Calculated properties

Formula; Space group; Case; Method; E_surf [J m-2]
Ti₄TaN₅; I4/m; (3 1 0) face; r2SCAN meta-GGA; 1.47
Cu₄Te₅S; Pmmn; (0 1 1) face; r2SCAN meta-GGA; 0.25
NdP₂; P2₁/c; (1 0 1) face; r2SCAN meta-GGA; 0.74
PdSn₂; P4/mbm; (1 1 1) face; r2SCAN meta-GGA; 0.63